## RhNiCu₆ (P4/mmm), lithium dopant on a copper site (Li_Cu) (next to 8 Cu and 4 Rh), 1/24 substitution
r2SCAN results
electronic density of states near the Fermi level (within about 0.4 eV): 0.730 states/eV per atom